First-principles data

Formula & Space group & System & Functional & Remark & Result \\
\hline
PbZrO3 & Pnma & +3% uniaxial strain along [010], other dimensions held & DFT-PBEsol & - & average nearest-neighbor distance 2.200 angstrom; shortest Zr nearest-neighbour distance 2.103 angstrom; distance from Zr to its farthest first-shell neighbor 2.150 angstrom \\
Rb2PbSnIBr5 & Pmmm & at the lattice parameters of Cs2PbSnIBr5 & DFT-PBEsol & - & average nearest-neighbor distance 3.129 angstrom; mean distance d_avg of the 12 nearest atoms from the Rb site 4.164 angstrom \\
Pt2ReGa & Fm-3m & at the lattice parameters of Pt2MnGa & DFT-PBEsol & - & average nearest-neighbor distance 2.656 angstrom; mean distance d_avg of the 8 nearest atoms from the Re site 2.656 angstrom \\
VMoS4 & - & two-dimensional crystal, at the lattice parameters of NbMoS4 & DFT-PBEsol & - & average nearest-neighbor distance 2.371 angstrom; distance between the outermost atomic planes 2.985 angstrom; mean distance d_avg of the 6 nearest atoms from the V site 2.364 angstrom \\
Cd2STe & P-4m2 & +1.5% (110) biaxial strain, out-of-plane dimension fixed & DFT-PBE & - & average nearest-neighbor distance 2.697 angstrom; shortest S nearest-neighbour distance 2.645 angstrom; distance from S to its farthest first-shell neighbor 2.645 angstrom \\
ScPb2NbO6 & Pmm2 & -3% (010) biaxial strain, out-of-plane dimension fixed & DFT-PBEsol & - & average nearest-neighbor distance 2.023 angstrom; shortest O nearest-neighbour distance 1.839 angstrom; distance from O to its farthest first-shell neighbor 2.142 angstrom \\
Ca4P2O & I4/mmm & at the lattice parameters of Ca4As2O & DFT-r2SCAN & - & average nearest-neighbor distance 2.577 angstrom; mean distance d_avg of the 9 nearest atoms from the P site 3.152 angstrom \\
Y2MnSe4 & Fd-3m & on the lattice of Y2ZnSe4 & DFT-PBE & - & average nearest-neighbor distance 2.634 angstrom; mean distance d_avg of the 4 nearest atoms from the Mn site 2.545 angstrom \\
TaW3S6Te2 & P-6m2 & +3% (0001) biaxial strain, out-of-plane dimension fixed & PBE+D3(BJ) & - & average nearest-neighbor distance 2.526 angstrom; shortest S nearest-neighbour distance 2.457 angstrom; distance from S to its farthest first-shell neighbor 2.483 angstrom \\
YScIn2N4 & Pmm2 & uniaxial [100] strain of +1.6%, laterally clamped & DFT-PBE & - & average nearest-neighbor distance 2.332 angstrom; shortest Sc nearest-neighbour distance 2.276 angstrom; distance from Sc to its farthest first-shell neighbor 2.373 angstrom \\
Mg3Cd5S7Se & P3m1 & at the lattice parameters of Mg3Zn5S7Se & DFT-PBEsol & - & average nearest-neighbor distance 2.368 angstrom; mean distance d_avg of the 4 nearest atoms from the Cd site 2.418 angstrom \\
BaCaTi2O6 & Amm2 & on the lattice of BaSrTi2O6 & DFT-PBEsol & - & average nearest-neighbor distance 2.027 angstrom; mean distance d_avg of the 12 nearest atoms from the Ca site 2.761 angstrom \\
wurtzite aluminium arsenide & - & - & DFT-PBEsol & doubtful & average nearest-neighbor distance 2.459 angstrom \\
NiCu2Li & P4/mmm & at the lattice parameters of NiCu2Zn & DFT (LDA) & - & average nearest-neighbor distance 2.470 angstrom; mean distance d_avg of the 12 nearest atoms from the Li site 2.495 angstrom \\
double perovskite barium zinc tungstate & - & uniaxial [110] strain of +2.4%, laterally clamped & DFT-PBEsol & - & average nearest-neighbor distance 2.139 angstrom; shortest O nearest-neighbour distance 1.935 angstrom; distance from O to its farthest first-shell neighbor 2.156 angstrom \\
LiAg3Rh2O6 & C2/m & +4.5% uniaxial strain along [001], other dimensions held & DFT-PBE & - & average nearest-neighbor distance 2.075 angstrom; shortest Rh nearest-neighbour distance 2.015 angstrom; distance from Rh to its farthest first-shell neighbor 2.019 angstrom \\
InAlN2 & P3m1 & uniaxial [0001] strain of +3%, laterally clamped & DFT-PBE & - & average nearest-neighbor distance 1.990 angstrom; shortest In nearest-neighbour distance 2.135 angstrom; distance from In to its farthest first-shell neighbor 2.252 angstrom \\
zirconium oxide & Pca2_1 & -3% (001) biaxial strain, out-of-plane dimension fixed & DFT-PBEsol & - & average nearest-neighbor distance 2.033 angstrom; shortest Zr nearest-neighbour distance 2.003 angstrom; distance from Zr to its farthest first-shell neighbor 2.189 angstrom \\
Li7Ag2N3 & R-3m & sheared by +5.4% between the [1-100] and [0001] axes & DFT-PBE & - & average nearest-neighbor distance 2.058 angstrom; shortest Ag nearest-neighbour distance 2.098 angstrom; distance from Ag to its farthest first-shell neighbor 2.103 angstrom \\
GeSi11 & C2 & +2.25% shear strain between [100] and [010] & DFT-r2SCAN & - & average nearest-neighbor distance 2.349 angstrom; shortest Ge nearest-neighbour distance 2.385 angstrom; distance from Ge to its farthest first-shell neighbor 2.408 angstrom \\
Ru5Co & P-6m2 & at the lattice parameters of Ru5Ir & DFT-PBEsol & - & average nearest-neighbor distance 2.627 angstrom; mean distance d_avg of the 12 nearest atoms from the Co site 2.647 angstrom \\
cadmium difluoride & - & two-dimensional crystal, uniaxially strained by +0.8% along a shortest lattice vector & DFT-PBE & - & average nearest-neighbor distance 2.271 angstrom; distance between the outermost atomic planes 1.991 angstrom; shortest F nearest-neighbour distance 2.271 angstrom; distance from F to its farthest first-shell neighbor 2.283 angstrom; in-plane transverse strain -0.303 % \\
K3PtO2 & P4_2/mnm & at the lattice parameters of Rb3PtO2 & DFT-PBE & - & average nearest-neighbor distance 2.416 angstrom; mean first-shell distance ⟨R⟩ for the K site 2.918 angstrom \\
WSe2 & - & sheet & DFT-PBE & - & average nearest-neighbor distance 2.548 angstrom; distance between the outermost atomic planes 3.358 angstrom; unit-cell edge length a 3.319 angstrom; mean distance d_avg of the 3 nearest atoms from the Se site 2.548 angstrom \\